First-principles data

The reaction Si-CH3 + NH3 → Si-NH2 + CH4 of one molecule with one Si-CH3 bond in porous low-k organosilicate glass (SiCOH) with two methyl groups per three Si atoms (simulated as Si₂₇C₁₈O₄₅H₅₄) (at one 1.84 Å bond picked as typical, with the attacked Si bonded to 3 O and 1 C, and the leaving C to 3 H and 1 Si at angles of 109°, 111° and 112° to the bond) was studied in transition-state theory on r²SCAN+rVV10 (remark: not checked against measurements; the glass is a bond-switching model; no tunnelling or back reaction), where its log10 of the attempt frequency in s⁻¹ at 900 °C, including the zero-point energy factor equals 11.3.
Within ωB97M-V//ωB97X-D3(BJ), the gas-phase dissociation InH(OH)2⁺ (rearranged) → InH(OH) + OH⁺ (remark: not checked against measurements) is found to have a reaction energy for dissociation at 0 K of 9.27 eV.
Within DLPNO-CCSD(T)/CBS//B3LYP-D4 plus ωB97M-V/SMD solvation, the aqueous cleavage of the Si-Si bond of Si(NH2)3-SiH3 (a cluster model of silicon-rich nitride) by HF (3 further explicit waters, etchant at 1 mol/L, an alternative to the lowest path found, associative path) (remark: this method missed its lab check) is found to have a ΔG‡ at 25 °C (maximum rise in G from the reactants or any prior minimum) of 81.3 kJ/mol.
Within transition-state theory on HSE06-D3(BJ)//r²SCAN+rVV10, the etch step (*Ge)3GeH + CF2(g) → (*Ge)2GeH-CF2-*Ge (CF2 inserting into the Ge-Ge back bond) on Ge(111) with a monolayer of H (one on each outermost Ge atom) (1.25 nm² cell) (remark: r2SCAN+rVV10 missed its lab check on barriers) is found to have a log10(r/s⁻¹) for barrier crossing per vacant site from the gas at 1 Torr and 25 °C of -13.1, a log10(r/s⁻¹) for barrier crossing per vacant site from the gas at 1 Torr and 250 °C of -6.9, a log10(r/s⁻¹) for barrier crossing per vacant site from the gas at 1 Torr and 600 °C of -3.5 and a log10 of the rate constant in s⁻¹ for reaction from the adsorbed state at 25 °C of -4.7.
the isolated neutral Ru–Rh diatomic system (lowest electronic state found) was studied in scalar-relativistic r²SCAN, where its energy of the highest occupied orbital at an internuclear distance of 1.3 Å equals -3.78 eV, its energy of the highest occupied orbital at an internuclear distance of 1.4 Å equals -3.83 eV, its energy of the highest occupied orbital at an internuclear distance of 1.5 Å equals -3.88 eV, its energy of the highest occupied orbital at an internuclear distance of 1.6 Å equals -3.34 eV, its energy of the highest occupied orbital at an internuclear distance of 1.8 Å equals -4.40 eV and its energy of the highest occupied orbital at an internuclear distance of 2 Å equals -4.75 eV.
the reaction Al(N(CH3)2)3I* → Al(N(CH3)2)2I* + N(CH3)2* on Al-terminated θ-CuAl2(001) was studied in optB88-vdW//rev-vdW-DF2 (remark: the same calculation in rev-vdW-DF2 missed its lab check; DFT didn't follow the whole path), where its activation energy from the adsorbed reactant equals 0.62 eV.
Within PBE0-D3(BJ)//ωB97X-D3(BJ), the gas-phase dissociative electron attachment e⁻ + IrCp(C2Me2) → Ir(C2Me2) + Cp⁻ (C2Me2: 2-butyne) (remark: not checked against measurements) is found to have a thermochemical reaction threshold ΔE(0 K) of 3.13 eV.
Within rev-vdW-DF2, Ni-terminated δ-Ni₂Si(100) with Sn substituted for one Si atom 3.1 Å below the surface (axes b < a < c) (remark: this method missed its lab check on pure metals) is found to have an energy of segregation from the corresponding site 3.5 Å deep to this site (negative if favorable) of 0.07 eV.
Within rev-vdW-DF2//PBE0-D3(BJ), the gas-phase reaction TiCpCl3 → TiCpCl2 + Cl (remark: not checked against measurements) is found to have a reaction enthalpy Δ_rH at T = 298 K of 388.9 kJ/mol.
YPd₅Al₂ (No. 139) (r2SCAN structure) was studied in DFT (PBEsol), where its Fermi velocity averaged over the Fermi surface equals 6.67 ×10⁵ m/s.
Within RPBE, interstitial C at the coincidence interface of IrAl(110) with Ta-terminated WC-type TaN(0001) (one solute atom per 1.14 nm², matched at 9:16 surface cells, rotated by 5.9°, TaN strained by -0.4% and -4.2%) (remark: the same calculation in r2SCAN missed its lab check; an idealized interface, with no sites tried inside the TaN; the conductor would break within itself first) is found to have a Δ(2γ_int) per solute atom in the Rice-Wang model, solute on the TaN fracture surface (negative = embrittling) of -0.91 eV.
an O vacancy near the interface of Al₂O₃ on cation-terminated In₀.₅Ga₀.₅As(001) (0.8 Å into the amorphous Al2O3 from interface 2, the lower cation-terminated (001) face of In0.5Ga0.5As against Al2O3, at a site bonded to 1 Al + 1 Ga + 1 In) was studied in HSE06 hybrid DFT (remark: one site in one model), where its net spin magnetic moment in charge state 0 equals 0.00 μB and its closest Al···In approach across the vacancy at charge state 0 equals 2.79 Å.
one O2 molecule on free-standing monolayer h-BN with a four-atom hole (one N and its three neighbours) whose 6 rim atoms are replaced by O (at the transition state for passing through) was studied in HSE06-D3(BJ) on r²SCAN+rVV10 geometries, where its total magnetization equals 2 μB and its calculated zone-center energy gap in a periodic sheet of 68 atoms equals 5.01 eV.
LaCu₂ (No. 191) ((10-11) top surface, current in that plane and perpendicular to [-12-10], single crystal with fully diffuse surfaces) was studied in r²SCAN + a Boltzmann size-effect model (remark: not checked against measurements; its bulk resistivity comes from a calculation that missed its lab check), where its resistivity at 295 K for a film thickness of 5 nm equals 38.1 μΩ cm, its resistivity at 295 K for a film thickness of 10 nm equals 30.0 μΩ cm and its resistivity at 295 K for a film thickness of 20 nm equals 25.8 μΩ cm.
Within ωB97M-V//ωB97X-D3(BJ), the gas-phase fragmentation [MoOBr₄]⁺ (rearranged structure) → Br⁺ + MoOBr₃ (remark: not checked against measurements) is found to have a reaction energy for dissociation at 0 K of 3.55 eV.
Within HSE06 hybrid DFT, an oxygen interstitial in β-Si₃N₄ (No. 176) (charge +1, spin 1/2, about C1 symmetry, nucleus: N with 3 Si at 1.75 Å, 2.72 Å from the atom with the most spin) is found to have a ¹⁴N isotropic hyperfine coupling constant of 6.83 MHz, a dipolar hyperfine coupling T of ¹⁴N (A∥ = A_iso + 2T) of 3.69 MHz, a ¹⁴N quadrupole coupling constant e²qQ/h of -1.83 MHz, an asymmetry of the EFG tensor of 0.10, a net unpaired spin inside the atomic Voronoi polyhedron of 0.063 electrons and a spin-up minus spin-down s occupation in the atom's PAW sphere of 0.003 electrons.
Within r2SCAN meta-GGA, the Ca vacancy on the Ca-terminated (010) surface of CrB-type CaSi (ideal cut, lowest-energy termination) (remark: this method missed its lab check on pure metals' adatoms; uses lower magnetic states in which it wasn't relaxed) is found to have an energy barrier to migration parallel to [001] of 1.36 eV, an Arrhenius activation energy for diffusion (formation + migration) in direction [001], stoichiometric material at 300 °C of 2.22 eV, a migration energy barrier transverse to [001] of 1.63 eV and a diffusion activation energy normal to [001], including the defect formation energy, for the stoichiometric crystal at 300 °C of 2.50 eV.
An O atom (bonded to 1 Ga and 2 Zn; 2.95 Å from the defect) at an O vacancy holding one H (charge +1; as H on metal; the missing O was bonded to 3 In; nearest metals In at 2.1 Å, In at 2.1 Å, In at 2.2 Å, Zn at 2.9 Å and Ga at 3.4 Å) in InGaZnO₄ (amorphous, quench rate = 3 K/ps) was studied in r2SCAN meta-GGA (remark: such values missed their lab check; a learned potential made the glass), where its NQCC C_Q for ¹⁷O equals 4.81 MHz and its asymmetry η_Q of the quadrupole coupling tensor equals 0.28.
Within r²SCAN+rVV10, one H2 molecule in densified vitreous SiO₂ (at one cell's lowest site, centred 2.99 Å from the nearest atom of the undisturbed glass, closest contact H to O 2.69 Å, at rest) (remark: the glass is a bond-switching model) is found to have a Bader charge q_mol of the molecule of 0.00 e, a separation of the bonded atoms in the molecule of 0.747 Å, a maximum host-atom displacement of 0.02 Å and a strain energy E_strain of the host glass of 0.00 eV.
Within r²SCAN molecular dynamics, one impact of a neutral 5 eV Cl atom on fluorine-terminated silicon (100) in the 2×1 reconstruction (one F at each end of every dimer) (incident along the normal, on a line that passes 1.31 Å from Si 2.5 Å below the top and 0.63 Å from Si 3.9 Å below the top, slab at 0 K) (remark: the total energy wasn't well conserved; one trajectory, not a mean) is found to have a final kinetic energy of the remaining atoms after 314 fs of 2.74 eV, a ΔPE at the last time step (314 fs) of 1.67 eV and an energy dissipated by the damping representing the surrounding solid by the end of the 314 fs run of 0.70 eV.
Within r²SCAN+rVV10, zinc blende Al₀.₇₅Sc₀.₂₅N doped with 8.33% In on the cation sites (stress-free, one quasi-random Al32Sc12In4N48 cell) is found to have an effective coordination number (ECN) of N of 3.8 and an average bond distance of N to its bonded neighbors of 1.950 Å.
Within HSE06 on r²SCAN geometries, an In atom (neighbours O at 2.09, 2.11, 2.13 and 2.13 Å; nearest metal Ga at 3.39 Å; 2.12 Å from the defect) at an O vacancy (charge +1; the missing O was bonded to 3 In; nearest metals In at 2.1 Å, In at 2.1 Å, In at 2.1 Å, Ga at 3.5 Å and In at 3.8 Å) in amorphous indium gallium zinc oxide with an atomic ratio of In:Ga:Zn = 3:1:1 (remark: not checked against measurements; a learned potential made the glass; this method's Ga and In couplings were 30 to 70% too small in two measured radicals; the isotropic part lacks core polarization; this form is never the stable one in HSE06) is found to have a ¹¹⁵In isotropic hyperfine coupling constant of 545 MHz, a smallest-magnitude principal value of the ¹¹⁵In hyperfine tensor of 519 MHz, a principal ¹¹⁵In hyperfine coupling constant of intermediate magnitude of 523 MHz and a ¹¹⁵In hyperfine coupling tensor principal component (largest in magnitude) of 594 MHz.
Within r²SCAN-D4//ωB97X-D3(BJ), the gas-phase dissociative ionization e⁻ + CoCl2(tmeda) → CoCl(tmeda)⁺ + Cl + 2 e⁻ (tmeda: tetramethylethylenediamine) (remark: not checked against measurements) is found to have a thermochemical reaction threshold ΔE(0 K) of 9.73 eV.
Within RPBE//r²SCAN+rVV10, the reaction In* + 3 F* + SiCl4(g) → In vacancy + InF2Cl(g) + SiFCl3(g) at a top In atom (originally bonded to 3 O and 3 F) on fluorinated bixbyite In2O3(111), with 3.4 F per nm² (1.78 nm² cell) (remark: r2SCAN+rVV10 missed its lab check on which materials etch) is found to have an overall reaction energy per atom removed of 2.82 eV.